DFT results

Q: What does r2SCAN0 give for KPF₆ in Fm-3m?
A: The formation energy is -3.10 eV/atom.
In the lab, KPF6 (phase not stated) shows a formation enthalpy of -2337 kJ/mol.